{"formula": "Ba3Ni2Ge2H3F", "sg": "Imm2", "xc": "DFT (r2SCAN)", "middle plasma frequency divided by the lowest": 11.8}